DFT results

- amorphous multicomponent oxide with In, Ga and Zn cations in a mole ratio of 2:1:1, O atom (bonded to 1 In and 2 Ga; 3.64 Å from the defect) at an O vacancy holding one H (charge -1; as H on metal; the missing O was bonded to 1 In and 2 Ga; nearest metals Ga at 1.8 Å, In at 2.1 Å, Ga at 2.7 Å, In at 3.2 Å and Zn at 3.3 Å): HSE06 on r2SCAN geometries (remark: such values missed their lab check; a learned potential made the glass; it may ionize in a larger cell; metals trap two of the electrons, and in HSE06 such forms are almost never as stable as charge +1; includes a lasting rearrangement of the glass) oxygen-17 quadrupolar coupling C_Q 4.76 MHz
- Al at the Σ5 (210)[001] symmetric tilt grain boundary in fcc Ir, 1.21 solute atoms per nm²: r²SCAN (remark: this method missed its lab check) lowest segregation energy E$_{seg}$,min with respect to the most stable solute site in bulk Ir (negative if bound) -0.41 eV
- wurtzite AlN with Hf on 6.25% of the cation sites and compensating vacancies on 2.08% of the cation sites, (0001) film at +2% biaxial strain, one quasi-random Al44Hf3N48 cell, single domain: PBEsol (remark: the same calculation in r2SCAN+rVV10 missed its lab check) piezoelectric modulus d$_{33}$,f of a laterally clamped film along the surface normal 10.05 pm/V
- amorphous HfO$_{2}$ substrate (OH density 6.7/nm²) after the Ru(EtCp)2 precursor chemisorbs on O-H* and loses one ligand as EtCpH to leave O-Ru(EtCp)*, H2 adsorbed, 1.19 nm² cell, gas at 10 Pa: transition-state theory on rev-vdW-DF2//r2SCAN+rVV10 (remark: not checked against measurements; one patch of a glass that a learned potential made; the adsorbed molecule has a nearly broken bond; the reference surface relaxed to a lower form) log10 of the equilibrium site occupancy (fraction of sites) by the intact molecule at 250 °C, neglecting reactions -9.5